Simulation summary

ScAuAl (space group P-62c), r2SCAN structure
functional: r2SCAN with spin–orbit coupling
resistivity–mean free path product for transport along a, constant-λ approximation: 53.5 ×10⁻¹⁶ Ω m²
ρ₀λ product along c (constant mean free path approximation): 17.0 ×10⁻¹⁶ Ω m²
ρλ product (constant mean free path, from the direction-averaged conductivity): 31.2 ×10⁻¹⁶ Ω m²